Calculated properties

compound & space group & method & atomic volume [Å³ per atom] \\
\hline
ordered Sc$_{0.5}$In$_{0.5}$N & P4/nmm & MACE-MPA-0+D3(BJ) (machine-learned potential) & 12 \\